Calculated properties

Task: estimate the the equilibrium of free and self-trapped holes result for Mg3ZnO4 [I4/mmm] (density: 18, kelvin: 300, masses: electron 0.34 hole 3.21).
Answer: Fermi energy EF above the valence band maximum at room temperature 0.26 eV and native-defect charge compensation ratio 99 %

Q: What does the equilibrium of acceptors and holes give for wurtzite ZnO [P63mc] (density: 18, kelvin: 300, masses: electron 0.2 hole 2.94)?
A: The Fermi energy EF above the valence band maximum at room temperature is 0.44 eV and the native-defect charge compensation ratio is 0.0 %.